- In₂Ga₃P₃As₂ [R3m], +1.5% equibiaxial strain in (11-20), other strain components zero: PBEsol calculated band gap 0.00 eV